Calculated properties

At the r2SCAN+rVV10 with HSE06 band edges level, Cu₂ZnGeS₄(110) on Ca₂Ge(011) shows a valence offset (film less substrate) of -1.05 eV and a conduction offset (film less substrate) of -0.0876 eV.
According to r2SCAN+rVV10 with HSE06 band edges, Pnma La2TiO5(001) on I-42d CuGaSe2(110) has a valence offset (film less substrate) of -2.54 eV and a conduction offset (film less substrate) of 1.19 eV.
According to r2SCAN+rVV10 with HSE06 band edges, BaO(100) on AlP(100) has a valence offset (film less substrate) of -1.59 eV and a conduction offset (film less substrate) of -0.627 eV.
According to r2SCAN+rVV10 with HSE06 band edges, I-42m Cu2CdSiTe4(001) on F-43m InP(110) has a valence offset (film less substrate) of 0.751 eV and a conduction offset (film less substrate) of 0.509 eV.
According to r2SCAN+rVV10 with HSE06 band edges, RbH(100) on BiSe₂(100) has a valence offset (film less substrate) of -0.0347 eV and a conduction offset (film less substrate) of 2.92 eV.
At the r2SCAN+rVV10 with HSE06 band edges level, SrN₂O₆(110) on KF(100), coincidence cell 2 shows a valence offset (film less substrate) of -0.0519 eV and a conduction offset (film less substrate) of -2.67 eV.
At the r2SCAN+rVV10 with HSE06 band edges level, In₂S₃(001) on Cu₂HgGeS₄(001) shows a valence offset (film less substrate) of -0.959 eV and a conduction offset (film less substrate) of -0.111 eV.
According to r2SCAN+rVV10 with HSE06 band edges, MgGeO₃(110) on TlSbTe₂(0001) has a valence offset (film less substrate) of -4.32 eV and a conduction offset (film less substrate) of 0.150 eV.
According to r2SCAN+rVV10 with HSE06 band edges, ZrGeO₄(001) on Si₂CN₄(100) has a valence offset (film less substrate) of -1.74 eV and a conduction offset (film less substrate) of -1.69 eV.
According to r2SCAN+rVV10 with HSE06 band edges, LiCl(100) on SrSiO₃(111̄) has a valence offset (film less substrate) of 0.303 eV and a conduction offset (film less substrate) of 1.74 eV.
At the r2SCAN+rVV10 with HSE06 band edges level, I-42d AgGaTe2(101) on F-43m CdTe(110) shows a valence offset (film less substrate) of 0.259 eV and a conduction offset (film less substrate) of 0.0263 eV.
At the r2SCAN+rVV10 with HSE06 band edges level, TmN(100) on CdP₂(100) (remark: 4f levels left out) shows a valence offset (film less substrate) of 0.108 eV and a conduction offset (film less substrate) of -1.07 eV.
At the r2SCAN+rVV10 with HSE06 band edges level, LiH(100) on TiS₂(0001) shows a valence offset (film less substrate) of -0.0128 eV and a conduction offset (film less substrate) of 3.34 eV.
At the r2SCAN+rVV10 with HSE06 band edges level, Ba₅Nb₄O₁₅(0001) on trigonal La₂O₃(0001) shows a valence offset (film less substrate) of -1.03 eV and a conduction offset (film less substrate) of -2.20 eV.
According to r2SCAN+rVV10 with HSE06 band edges, K₂Te(111) on CaCd₂As₂(0001) has a valence offset (film less substrate) of -1.69 eV and a conduction offset (film less substrate) of 0.189 eV.
According to r2SCAN+rVV10 with HSE06 band edges, BiGaO₃(100) on rhombohedral Al₂O₃(011̄2) has a valence offset (film less substrate) of 0.413 eV and a conduction offset (film less substrate) of -4.84 eV.